With HISS, we obtain for a (010)-oriented surface of Pb4SSe4Sn (space group C2/m) (t_film = 8.5 Å) an ionization potential (IP) of 4.91 eV.

Calculations on B3Hf3N2Zr3 (space group Cm) with PET-OMat-S (machine-learned potential) yield a bulk elastic modulus of 165 GPa.

Calculations on the neutral point defect C_i in AlSr (space group Cmcm) (cell size N_atoms = 32) with r2SCAN+SOC yield a DOS within ~0.4 eV of E_F of 0.631 states/eV per atom.

With PET-OMat-S (machine-learned potential), we obtain for Y2Lu2As2SbBi (space group P2/m) a shear modulus (VRH average) of 38.02 GPa, a polycrystalline Young's modulus (Hill) of 95.59 GPa, an ω_max(Γ) of the simulation cell of 185.3 cm^-1, a ΔH_mix relative to Lu4As2SbBi (P2/m) and Y4As2SbBi (P2/m) of 5.105 meV atom⁻¹, a Poisson's ratio (Hill) of 0.257 and an isotropic aggregate V_P of 3.863 km s⁻¹.

With r2SCAN+D3(BJ), we obtain for the point defect Ru_Ga in 2H beta-gallium monoselenide (1 in every 16 substituted) a length of lattice vector a of 3.762 Å, a length of lattice vector c of 15.96 Å, an average distance from the impurity site to the 4 nearest atoms of 2.392 Å and a volume change per atom of -0.605 %.

Calculations on WMo2Cr (space group F-43m) with DFT (PBEsol) yield a shear modulus (VRH average) of 143.5 GPa, a polycrystalline Young's modulus (Hill) of 369.4 GPa, an elastic stiffness c11 of 532.4 GPa, an elastic stiffness c12 of 167.6 GPa, an elastic stiffness c44 of 122.2 GPa and a Poisson's ratio (Hill) of 0.287.

With DFT-LDA, we obtain for a (100)-oriented surface of CrIr2Rh (space group I4/mmm) (t_film = 3.8 Å) a workfunction of 5.03 eV.

With WC, we obtain for a (10-11) film of Ag3Ga3Mg (thickness: approx. 13 Å, indexing: ordered cell, substitution: Zn for outermost Ag) a calculated band gap of 0.00 eV.

With PET-OMat-S+D3(BJ) (machine-learned potential), we obtain for HfI4Se4Zr (space group P1) a shear modulus (VRH average) of 12.56 GPa, a polycrystalline Young's modulus (Hill) of 31.29 GPa, an ω_max(Γ) of the simulation cell of 305.4 cm^-1, a ΔH_mix relative to ZrSe2I2 (P-1) and HfSe2I2 (P-1) of 0.278 meV atom⁻¹ and a Poisson's ratio (Hill) of 0.246.

Calculations on a (110)-oriented surface of Al3Au2Ba (space group C2/m) (t_film = 8.4 Å) with DFT (PBEsol) yield a DOS within ~0.2 eV of E_F of 0.517 states/eV per atom.

Calculations on the (110) surface of RhPSe (space group P213) (8.2 Å film) with LAK (remark: doubtful: the gap is so narrow that the bands may be crossed or inverted) yield a calculated band gap of 0.06 eV.

Calculations on the neutral point defect Vac_Ag in AgNi4Zr (space group F-43m) (cell size N_atoms = 24) with rVV10 yield a DOS within ~0.4 eV of E_F of 0.870 states/eV per atom.

With r2SCAN meta-GGA, we obtain for a (100)-oriented surface of BiBrMnS2 (space group C2/m) (t_film = 12.5 Å) (remark: not the ground state) a net spin moment of 1.00 μB per atom.

With r2SCAN+D3(BJ), we obtain for F6LiV (space group C2/m) a volume of 12.3 A^3/atom.

With HSE06 hybrid DFT, we obtain for the point defect Sn_Ge in wurtzstannite Cu2GeHgS4 (1 in every 4 substituted) (remark: doubtful: it includes the strain energy of another functional's geometry) a ΔE_sub of 0.11 eV.

Calculations on Pt2Si3 (space group P6_3/mmc) with SG4 yield a DOS within ~0.2 eV of E_F of 0.293 states/eV per atom.